Simulation summary

formula & symmetry & case & theory & length of the most stretched Ga–Sb bond at 26.5% tensile strain [Å] & length of the most stretched Ga–Sb bond at 27.5% tensile strain [Å] & length of the most stretched Ga–Sb bond at 28.7% tensile strain [Å] & length of the most stretched Ga–Sb bond at 30% tensile strain [Å] \\
\hline
gallium antimonide & F-43m, #216 & relaxed [100] tensile loading at a fixed hydrostatic pressure of 4 GPa, with the pressurized crystal as the stress and strain reference & DFT-r2SCAN & 2.744 & 2.750 & 2.755 & 2.756 \\